DFT results

Crystal & Case & Functional & Remark & Result \\
\hline
low-density amorphous InGaZnO4 (5.24 g/cm³) & O atom (bonded to 2 In, 1 Ga and 1 Zn; 3.17 Å from the defect) (the higher in coupling of 2 such) at an O vacancy (charge +2; the missing O was bonded to 2 Ga and 1 Zn; nearest metals Zn at 2.3 Å, Ga at 2.5 Å, Ga at 2.7 Å, In at 3.3 Å and Ga at 3.8 Å) & r²SCAN & such values missed their lab check; a learned potential made the glass; includes a lasting rearrangement of the glass & ¹⁷O quadrupolar coupling constant C_Q 2.19 MHz; asymmetry parameter η of the electric field gradient tensor 0.72 \\
amorphous In-Ga-Zn oxide (In:Ga:Zn = 1:1:2) & O atom (bonded to 1 In and 3 Zn; 2.99 Å from the defect) at interstitial H (charge +1; as a hydroxyl; nearest metals Zn at 2.2 Å, Zn at 2.4 Å, Zn at 2.5 Å, Ga at 2.5 Å and In at 2.7 Å) & HSE06 on r2SCAN geometries & such values missed their lab check; a learned potential made the glass; the sign means little, as η is near 1 & ¹⁷O quadrupolar coupling constant C_Q -1.80 MHz \\
amorphous In-Ga oxide (In:Ga = 1:5) & O atom (bonded to 3 Ga; 2.88 Å from the defect) at an O vacancy (charge 0; the missing O was bonded to 1 In and 2 Ga; nearest metals In at 1.5 Å, Ga at 1.8 Å, Ga at 2.5 Å, Ga at 3.4 Å and Ga at 3.7 Å) & LAK on r2SCAN geometries & such values missed their lab check; a learned potential made the glass & ¹⁷O quadrupolar coupling constant C_Q 5.31 MHz \\
amorphous In-Ga-Zn oxide (In:Ga:Zn = 1:1:4) & O atom (bonded to 1 In, 1 Ga and 1 Zn; 3.83 Å from the defect) at interstitial H (charge +1; as a hydroxyl; nearest metals Ga at 2.4 Å, Zn at 2.6 Å, In at 2.6 Å, Ga at 3.1 Å and Ga at 3.5 Å) & r²SCAN & such values missed their lab check; a learned potential made the glass & ¹⁷O quadrupolar coupling constant C_Q 4.67 MHz; asymmetry parameter η of the electric field gradient tensor 0.79 \\
amorphous In-Ga-Zn oxide (In:Ga:Zn = 2:1:1) & O atom (bonded to 2 In and 1 Ga; 2.75 Å from the defect) at an O vacancy holding one H (charge +1; as H on metal; the missing O was bonded to 2 Ga and 1 Zn; nearest metals Ga at 1.8 Å, Zn at 1.9 Å, Ga at 2.6 Å, Ga at 2.7 Å and Ga at 3.7 Å) & r²SCAN & such values missed their lab check; a learned potential made the glass & ¹⁷O quadrupolar coupling constant C_Q 5.26 MHz; asymmetry parameter η of the electric field gradient tensor 0.11 \\
amorphous phase of In-Ga-Zn-O with 4:2:3 cation stoichiometry & O atom (bonded to 1 In and 3 Zn at 1.99 to 2.11 Å), quenched structure 6, no defects & r²SCAN & such values missed their lab check; a learned potential made the glass & ¹⁷O quadrupolar coupling constant C_Q 1.65 MHz; asymmetry parameter η of the electric field gradient tensor 0.74 \\
amorphous phase of In-Ga-Zn-O with 2:2:1 cation stoichiometry & O atom (bonded to 2 In and 1 Ga; 3.31 Å from the defect) at interstitial H (charge -1; as H on metal; nearest metals Zn at 1.6 Å, In at 2.3 Å, In at 2.6 Å, Ga at 3.4 Å and In at 3.6 Å) & HSE06 on r2SCAN geometries & such values missed their lab check; a learned potential made the glass; usually not the lowest form at this charge & ¹⁷O quadrupolar coupling constant C_Q 4.72 MHz \\
amorphous Ga2O3 & O atom (bonded to 3 Ga; 3.14 Å from the defect) at interstitial H (charge -1; as a hydroxyl; nearest metals Ga at 2.5 Å, Ga at 2.5 Å, Ga at 2.6 Å, Ga at 2.7 Å and Ga at 2.7 Å) & LAK on r2SCAN geometries & such values missed their lab check; a learned potential made the glass; metals trap two of the electrons, and in HSE06 such forms are almost never as stable as charge +1; includes a lasting rearrangement of the glass & ¹⁷O quadrupolar coupling constant C_Q 3.80 MHz \\
amorphous In-Zn oxide (In:Zn = 2:1) & O atom (bonded to 3 In and 1 Zn; 3.91 Å from the defect) at interstitial H (charge -1; as H on metal; nearest metals Zn at 1.7 Å, In at 1.8 Å, Zn at 3.0 Å, In at 3.2 Å and In at 3.3 Å) & r²SCAN & such values missed their lab check; a learned potential made the glass; usually not the lowest form at this charge; the sign means little, as η is near 1 & ¹⁷O quadrupolar coupling constant C_Q 1.72 MHz; asymmetry parameter η of the electric field gradient tensor 0.95 \\
amorphous In-Zn oxide (In:Zn = 1:5) & O atom (bonded to 2 In and 2 Zn at 1.98 to 2.24 Å), defect-free, quenched sample 1 & HSE06 on r2SCAN geometries & such values missed their lab check; a learned potential made the glass & ¹⁷O quadrupolar coupling constant C_Q -3.58 MHz \\
amorphous In-Ga-Zn oxide (In:Ga:Zn = 3:2:1) & O atom (bonded to 2 In and 1 Ga at 1.80 to 2.17 Å), defect-free, quenched sample 1 & LAK on r2SCAN geometries & such values missed their lab check; a learned potential made the glass & ¹⁷O quadrupolar coupling constant C_Q 5.23 MHz \\
amorphous phase of In-Ga-Zn-O with 3:1:1 cation stoichiometry & O atom (bonded to 2 In and 2 Zn; 3.94 Å from the defect) at interstitial H (charge -1; as H on metal; nearest metals Zn at 1.7 Å, In at 1.9 Å, Zn at 2.5 Å, Ga at 3.0 Å and In at 3.1 Å) & LAK on r2SCAN geometries & such values missed their lab check; a learned potential made the glass; usually not the lowest form at this charge & ¹⁷O quadrupolar coupling constant C_Q -2.13 MHz \\
amorphous phase of In-Ga-Zn-O with 5:1:6 cation stoichiometry & O atom (bonded to 2 In and 2 Zn; 2.62 Å from the defect) at an O vacancy holding two H (charge +2; as one H on metal and a hydroxyl; the missing O was bonded to 2 In and 1 Ga; nearest metals Ga at 1.7 Å, In at 2.1 Å, Zn at 3.2 Å, In at 3.3 Å and Zn at 3.4 Å) & r²SCAN & such values missed their lab check; a learned potential made the glass; the sign means little, as η is near 1 & ¹⁷O quadrupolar coupling constant C_Q 2.15 MHz; asymmetry parameter η of the electric field gradient tensor 0.98 \\
amorphous Ga-Zn oxide (Ga:Zn = 5:1) & O atom (bonded to 2 Ga and 1 Zn; 2.11 Å from the defect) at an O vacancy (charge +2; the missing O was bonded to 3 Ga and 1 Zn; nearest metals Ga at 1.9 Å, Zn at 2.4 Å, Ga at 2.4 Å, Ga at 2.5 Å and Ga at 3.2 Å) & LAK on r2SCAN geometries & such values missed their lab check; a learned potential made the glass & ¹⁷O quadrupolar coupling constant C_Q 5.63 MHz \\
amorphous phase of In-Ga-Zn-O with 1:4:1 cation stoichiometry & O atom (bonded to 1 In and 2 Ga; 1.68 Å from the defect) at interstitial H (charge -1; as a hydroxyl; nearest metals Ga at 2.4 Å, Ga at 2.5 Å, In at 2.6 Å, Ga at 2.7 Å and In at 2.9 Å) & HSE06 on r2SCAN geometries & such values missed their lab check; a learned potential made the glass; metals trap two of the electrons, and in HSE06 such forms are almost never as stable as charge +1; includes a lasting rearrangement of the glass & ¹⁷O quadrupolar coupling constant C_Q 5.61 MHz \\
amorphous Ga-Zn mixed oxide with a molar Ga-to-Zn ratio of 1:2 & O atom (bonded to 4 Zn; 2.43 Å from the defect) at interstitial H (charge +1; as a hydroxyl; nearest metals Zn at 2.3 Å, Zn at 2.4 Å, Ga at 2.5 Å, Zn at 2.5 Å and Zn at 2.6 Å) & LAK on r2SCAN geometries & such values missed their lab check; a learned potential made the glass & ¹⁷O quadrupolar coupling constant C_Q 2.34 MHz \\
amorphous phase of In-Ga-Zn-O with 2:1:3 cation stoichiometry & O atom (bonded to 1 In and 3 Zn; 2.72 Å from the defect) at interstitial H (charge -1; as H on metal; nearest metals Zn at 1.6 Å, Zn at 1.9 Å, Zn at 2.1 Å, Zn at 2.3 Å and Zn at 3.0 Å) & r²SCAN & such values missed their lab check; a learned potential made the glass; usually not the lowest form at this charge; the sign means little, as η is near 1 & ¹⁷O quadrupolar coupling constant C_Q -2.84 MHz; asymmetry parameter η of the electric field gradient tensor 0.94 \\
amorphous phase of In-Ga-Zn-O with 1:2:1 cation stoichiometry & O atom (bonded to 1 In and 2 Ga; 3.71 Å from the defect) at an O vacancy holding one H (charge -1; as H on metal; the missing O was bonded to 1 In and 2 Ga; nearest metals Ga at 1.9 Å, In at 2.5 Å, Ga at 2.7 Å, In at 3.0 Å and In at 3.6 Å) & r²SCAN & such values missed their lab check; a learned potential made the glass; metals trap two of the electrons, and in HSE06 such forms are almost never as stable as charge +1; includes a lasting rearrangement of the glass & ¹⁷O quadrupolar coupling constant C_Q 5.07 MHz; asymmetry parameter η of the electric field gradient tensor 0.55 \\
amorphous In-Zn oxide (In:Zn = 1:1) & O atom (bonded to 2 In and 2 Zn; 2.76 Å from the defect) at an O vacancy (charge +2; the missing O was bonded to 3 In and 1 Zn; nearest metals In at 2.1 Å, Zn at 2.5 Å, In at 2.6 Å, In at 2.6 Å and In at 3.5 Å) & LAK on r2SCAN geometries & such values missed their lab check; a learned potential made the glass; includes a lasting rearrangement of the glass & ¹⁷O quadrupolar coupling constant C_Q 2.53 MHz \\
amorphous In-Ga-Zn oxide (In:Ga:Zn = 2:3:1) & O atom (bonded to 2 In and 1 Ga; 3.16 Å from the defect) at interstitial H (charge -1; as a hydroxyl; nearest metals Zn at 2.4 Å, In at 2.5 Å, In at 2.5 Å, In at 2.6 Å and In at 2.9 Å) & r²SCAN & such values missed their lab check; a learned potential made the glass; metals trap two of the electrons, and in HSE06 such forms are almost never as stable as charge +1; includes a lasting rearrangement of the glass & ¹⁷O quadrupolar coupling constant C_Q 5.97 MHz; asymmetry parameter η of the electric field gradient tensor 0.29 \\
amorphous phase of In-Ga-Zn-O with 1:3:6 cation stoichiometry & O atom (bonded to 1 In, 1 Ga and 2 Zn at 1.84 to 2.19 Å), quenched structure 1, no defects & r2SCAN with semicore states & such values missed their lab check; a learned potential made the glass; the sign means little, as η is near 1 & ¹⁷O quadrupolar coupling constant C_Q -3.77 MHz \\
amorphous In-Zn mixed oxide with a molar In-to-Zn ratio of 1:2 & O atom (bonded to 2 In and 2 Zn; 3.49 Å from the defect) at interstitial H (charge -1; as H on metal; nearest metals Zn at 1.6 Å, Zn at 1.8 Å, Zn at 2.3 Å, Zn at 3.1 Å and In at 3.3 Å) & r²SCAN & such values missed their lab check; a learned potential made the glass; usually not the lowest form at this charge; includes a lasting rearrangement of the glass & ¹⁷O quadrupolar coupling constant C_Q -2.48 MHz; asymmetry parameter η of the electric field gradient tensor 0.46 \\
amorphous phase of In-Ga-Zn-O with 5:1:3 cation stoichiometry & O atom (bonded to 1 In and 3 Zn; 3.08 Å from the defect) at an O vacancy (charge +2; the missing O was bonded to 2 In and 2 Zn; nearest metals In at 2.4 Å, Zn at 2.5 Å, Zn at 2.5 Å, In at 2.7 Å and Zn at 3.0 Å) & HSE06 on r2SCAN geometries & such values missed their lab check; a learned potential made the glass & ¹⁷O quadrupolar coupling constant C_Q 2.13 MHz \\
amorphous Ga-Zn oxide (Ga:Zn = 2:1) & O atom (bonded to 2 Ga and 1 Zn; 3.49 Å from the defect) at an O vacancy holding one H (charge -1; as H on metal; the missing O was bonded to 2 Ga and 1 Zn; nearest metals Ga at 1.4 Å, Zn at 1.5 Å, Ga at 2.1 Å, Zn at 3.1 Å and Ga at 3.3 Å) & HSE06 on r2SCAN geometries & such values missed their lab check; a learned potential made the glass; metals trap two of the electrons, and in HSE06 such forms are almost never as stable as charge +1 & ¹⁷O quadrupolar coupling constant C_Q 5.78 MHz \\
amorphous phase of In-Ga-Zn-O with 4:1:1 cation stoichiometry & O atom (bonded to 3 In and 1 Zn; 2.64 Å from the defect) at interstitial H (charge -1; as H on metal; nearest metals Zn at 1.7 Å, In at 2.3 Å, In at 2.4 Å, In at 2.5 Å and In at 3.0 Å) & r²SCAN & such values missed their lab check; a learned potential made the glass; usually not the lowest form at this charge; includes a lasting rearrangement of the glass & ¹⁷O quadrupolar coupling constant C_Q 3.43 MHz; asymmetry parameter η of the electric field gradient tensor 0.25 \\
amorphous phase of In-Ga-Zn-O with 1:3:2 cation stoichiometry & O atom (bonded to 1 Ga and 3 Zn; to 1 Ga and 2 Zn without the defect; 3.43 Å from the defect) at an O vacancy (charge +2; the missing O was bonded to 1 In, 1 Ga and 1 Zn; nearest metals Zn at 2.4 Å, In at 2.5 Å, Ga at 2.8 Å, Zn at 3.1 Å and Zn at 3.3 Å) & HSE06 on r2SCAN geometries & such values missed their lab check; a learned potential made the glass & ¹⁷O quadrupolar coupling constant C_Q -2.85 MHz \\
amorphous phase of In-Ga-Zn-O with 10:1:1 cation stoichiometry & O atom (bonded to 4 In; 2.85 Å from the defect) at an O vacancy (charge 0; the missing O was bonded to 2 In and 1 Ga; nearest metals Ga at 1.8 Å, In at 2.1 Å, In at 2.6 Å, In at 3.1 Å and In at 3.2 Å) & HSE06 on r2SCAN geometries & such values missed their lab check; a learned potential made the glass; it may ionize in a larger cell & ¹⁷O quadrupolar coupling constant C_Q 2.63 MHz \\
amorphous In2O3 & O atom (bonded to 4 In; 3.44 Å from the defect) at interstitial H (charge -1; as a hydroxyl; nearest metals In at 2.4 Å, In at 2.5 Å, In at 2.6 Å, In at 2.8 Å and In at 3.1 Å) & LAK on r2SCAN geometries & such values missed their lab check; a learned potential made the glass; the structure isn't a minimum in HSE06; metals trap two of the electrons, and in HSE06 such forms are almost never as stable as charge +1; includes a lasting rearrangement of the glass & ¹⁷O quadrupolar coupling constant C_Q 2.77 MHz \\
amorphous phase of In-Ga-Zn-O with 3:1:2 cation stoichiometry & O atom (bonded to 1 Ga and 3 Zn at 1.92 to 2.02 Å), quenched structure 3, no defects & HSE06 on r2SCAN geometries & such values missed their lab check; a learned potential made the glass & ¹⁷O quadrupolar coupling constant C_Q 0.73 MHz \\
amorphous In-Ga oxide (In:Ga = 1:2) & O atom (bonded to 3 In and 1 Ga; 2.83 Å from the defect) at interstitial H (charge +1; as a hydroxyl; nearest metals Ga at 2.4 Å, In at 2.5 Å, Ga at 2.6 Å, In at 2.7 Å and Ga at 2.8 Å) & HSE06 on r2SCAN geometries & such values missed their lab check; a learned potential made the glass & ¹⁷O quadrupolar coupling constant C_Q 2.97 MHz \\
amorphous In-Ga mixed oxide with a molar In-to-Ga ratio of 3:1 & O atom (bonded to 2 In and 1 Ga; 2.78 Å from the defect) at interstitial H (charge +1; as a hydroxyl; nearest metals In at 2.4 Å, Ga at 2.6 Å, In at 2.7 Å, In at 2.9 Å and Ga at 3.2 Å) & LAK on r2SCAN geometries & such values missed their lab check; a learned potential made the glass & ¹⁷O quadrupolar coupling constant C_Q 4.64 MHz \\